Computed values

gaseous SbH(NEtMe)2⁺, doublet, cation of: bis(ethylmethylamido)hydridoantimony by ωB97X-D3(BJ) -> Hirshfeld charge on the Sb atom 0.52 e, Hirshfeld charge on the lone H on the central Sb -0.03 e, least positive Hirshfeld charge on one ethylmethylamido ligand 0.05 e, most positive Hirshfeld charge on one ethylmethylamido ligand 0.46 e, Hirshfeld spin population on the Sb atom 0.04, Hirshfeld spin population on the lone H on the central Sb 0.03